## amorphous 3:1:1 indium-gallium-zinc oxide, O atom (bonded to 1 In, 1 Ga and 1 Zn; to 2 In, 1 Ga and 1 Zn without the defect; 3.07 Å from the defect) at an O vacancy with one H 2.7 Å away (charge -1; as H on metal; the missing O was bonded to 2 In and 1 Ga; the metals nearest to the vacant site are In at 1.5 Å, Ga at 1.7 Å, In at 2.9 Å, Zn at 3.2 Å and In at 3.3 Å)
HSE06 on r2SCAN geometries results
remark: such values missed their lab check; a learned potential made the glass; metals trap two of the electrons, and in HSE06 such forms are almost never as stable as charge +1; includes a lasting rearrangement of the glass
¹⁷O quadrupolar coupling constant C_Q: 6.07 MHz

## gallium zinc oxide (amorphous, 5 Ga per 1 Zn), O atom (bonded to 3 Ga and 1 Zn; 3.99 Å from the defect) at an O vacancy holding one H (charge +1; as H on metal; the missing O was bonded to 3 Ga; nearest metals Ga at 1.7 Å, Ga at 2.7 Å, Ga at 2.8 Å, Ga at 3.1 Å and Ga at 3.4 Å)
r²SCAN results
remark: such values missed their lab check; a learned potential made the glass
¹⁷O quadrupolar coupling constant C_Q: -2.66 MHz
quadrupolar asymmetry: 0.51

## indium zinc oxide (amorphous, 2 In per 1 Zn), O atom (bonded to 4 In; 2.59 Å from the defect) at interstitial H (charge -1; as H on metal; nearest metals In at 1.9 Å, In at 1.9 Å, In at 2.5 Å, In at 3.1 Å and In at 3.4 Å)
HSE06 on r2SCAN geometries results
remark: such values missed their lab check; a learned potential made the glass; the structure isn't a minimum in HSE06; usually not the lowest form at this charge; includes a lasting rearrangement of the glass
¹⁷O quadrupolar coupling constant C_Q: 3.25 MHz

## amorphous 3:2:1 indium-gallium-zinc oxide, O atom (bonded to 1 In and 2 Ga at 1.89 to 2.08 Å), defect-free, quenched sample 6
HSE06 on r2SCAN geometries results
remark: such values missed their lab check; a learned potential made the glass
¹⁷O quadrupolar coupling constant C_Q: 5.62 MHz

## indium zinc oxide (amorphous, 1 In per 2 Zn), O atom (bonded to 1 In and 3 Zn; 3.89 Å from the defect) at an O vacancy (charge +2; the missing O was bonded to 2 In and 1 Zn; nearest metals In at 2.1 Å, Zn at 2.2 Å, In at 2.3 Å, Zn at 2.6 Å and Zn at 3.2 Å)
HSE06 on r2SCAN geometries results
remark: such values missed their lab check; a learned potential made the glass
¹⁷O quadrupolar coupling constant C_Q: 3.21 MHz

## indium gallium oxide (amorphous, 1 In per 5 Ga), O atom (bonded to 1 In and 2 Ga; 3.65 Å from the defect) at an O vacancy (charge +2; the missing O was bonded to 3 Ga; nearest metals Ga at 1.9 Å, Ga at 2.2 Å, Ga at 2.8 Å, Ga at 3.0 Å and Ga at 3.3 Å)
HSE06 on r2SCAN geometries results
remark: such values missed their lab check; a learned potential made the glass; includes a lasting rearrangement of the glass
¹⁷O quadrupolar coupling constant C_Q: 5.45 MHz

## indium zinc oxide (amorphous, 5 In per 1 Zn), O atom (bonded to 4 In; 2.58 Å from the defect) at an O vacancy holding one H (charge +1; as H on metal; the missing O was bonded to 4 In; nearest metals In at 2.0 Å, In at 2.4 Å, In at 2.4 Å, In at 2.9 Å and In at 3.4 Å)
HSE06 on r2SCAN geometries results
remark: such values missed their lab check; a learned potential made the glass
¹⁷O quadrupolar coupling constant C_Q: 0.84 MHz

## amorphous 1:4:1 indium-gallium-zinc oxide, O atom (bonded to 1 In, 1 Ga and 1 Zn; 2.69 Å from the defect) at interstitial H (charge -1; as H on metal; nearest metals Ga at 1.8 Å, In at 1.9 Å, Ga at 2.8 Å, Ga at 3.0 Å and Zn at 3.2 Å)
r²SCAN results
remark: such values missed their lab check; a learned potential made the glass; usually not the lowest form at this charge
¹⁷O quadrupolar coupling constant C_Q: 2.70 MHz
quadrupolar asymmetry: 0.18